DFT results

LiNb13O33 (space group C2/m) by DD-RSH-CAM with spin-orbit coupling → theoretical bandgap 4.24 eV
ZrRuRhAl (space group P6₃mc) by DFT-r2SCAN → density 8.15 g/cm3, energy relative to the most stable decomposition products 343 meV/atom, cohesive energy 5.88 eV per atom, total density of states (TDOS) at EF 1.16 per eV per atom
Cu₂Se (cuprous selenide) (space group P42₁2), (0 0 1) surface plane by r²SCAN+rVV10 → WF 5.22 eV
As₂Te₂Se (space group P2₁) by r²SCAN+rVV10 → K0 20 GPa
Cu₅MgO₈ (space group I4̄m2) by r²SCAN+U → phonon mean free path at 50% cumulative lattice thermal conductivity at 300 K (BTE, r2SCAN+U) 95.9 nm, four-phonon scattering fraction for heat-carrying modes at 300 K from the Boltzmann transport equation with r2SCAN+U 7.5 %
CoTiNb₂O₈ (space group C2) by r²SCAN+U (remark: without LO-TO splitting) → highest phonon wavenumber at q = 0 (without LO–TO splitting) 827 cm-1
ScTaO₄ (scandium tantalate) (space group I4₁md) by DD-RSH-CAM with spin-orbit coupling → theoretical energy by which the lowest direct gap exceeds the band gap with the DD-RSH-CAM functional 0.28 eV
Tb₄YN₃ (space group R3m) by DFT-r2SCAN (remark: 4f moments left out) → magnetic moment 0.00 μB per atom
Ag₂ZnSiTe₄ (space group I4̄) by HSE06+D3 → theoretical direct gap Eg^dir 1.73 eV, density 5.98 g/cm3, energy relative to the most stable decomposition products 5 meV/atom
Y₂TaReB₈ (space group Pmc2₁), (0 1 1) surface plane by DFT-r2SCAN (remark: may be polar) → surface energy γ 2.73 J/m2
Ag₄Au₃Cd₄ (space group Immm) by r²SCAN, with independent particles → imaginary refractive index k of the film at 248 nm 1.57, film refractive index at 248 nm 1.05
RbBaSb (space group F-43m), (311) surface by DFT-r2SCAN (remark: may be polar) → surface energy γ 0.35 J/m2
Cu₂CdSiSe₄ (space group I4̄2m) by DFT-r2SCAN → theoretical bandgap 0.75 eV
CuAu-ordered Ga₂SbAs by r²SCAN with independent particles and HSE06's gap, at long wavelengths → independent-particle birefringence Δn in the long-wavelength limit 0.040, index of refraction n(λ → ∞) at the independent-particle level 3.51
Y₂CS (space group Fd3̄m) by DFT-HSE06 → theoretical bandgap 0.37 eV
BaCuAuO4 (space group C2/m) by HSE06+D3 → theoretical bandgap 2.29 eV
Ni₃Ge₄ (space group C2/m), (2 0 1̄) surface plane, spin polarisation off by DFT-r2SCAN → surface energy γ 1.22 J/m2
Ti3V2Sn3 (space group P63/mcm), (10-12) surface by DFT-r2SCAN → WF 4.41 eV
Lu₂PSe (space group I4₁/amd) by r²SCAN+rVV10 → a-axis plasma frequency 5.19 eV, plasma frequency along the b axis 5.19 eV, plasma frequency ωp along c 4.03 eV, ωp (maximum over directions) 5.19 eV
TiTaRu4AlSi (space group P4/mmm) by DFT-HSE06 → theoretical bandgap 0.37 eV
BaAgO₂ (space group P4/mmm) by DFT-r2SCAN → transparency bandwidth above the lowest plasmon energy 0.00 eV, hyperbolic window width ΔE 1.75 eV, chroma in the L*a*b* color space 33, color coordinate L* 56, a* value 19, b* color value (+ yellow, − blue) 26
TaBO4 (space group I41/amd) by r²SCAN, from the elastic constants → polycrystalline P-wave velocity VP 8.12 km/s, transverse elastic wave velocity vt of the polycrystalline material 4.63 km/s, Debye temperature θD calculated from elastic constants 732 K
Al₂SeO₆ (space group P3̄1m), temperature: 300, mass of: Al, mass: 13.5 by Boltzmann equation in r²SCAN, with Al's mass set to 13.5 → directionally averaged κL at 300 K from the r2SCAN phonon BTE with one element's mass altered 38.11 W m-1 K-1, maximum directional κL at 300 K from the r2SCAN phonon Boltzmann transport equation with one element's mass modified 48.46 W m-1 K-1, κ_lat along the lowest-conductivity axis (T = 300 K, BTE, r²SCAN, mass of one atomic species changed) 32.93 W m-1 K-1, r2SCAN-BTE phonon thermal conductivity anisotropy factor (highest/lowest direction) at 300 K after changing the atomic mass of one element 1.47, r2SCAN BTE isotope-pure κph at T = 300 K, averaged over directions, with one element assigned a different mass 39.33 W m-1 K-1, mean relative phonon linewidth at 300 K (BTE, r2SCAN, one element's mass changed) 0.57 %
Be₂HfO₄ (space group C222) by DFT-r2SCAN → magnetic moment 0.00 μB per atom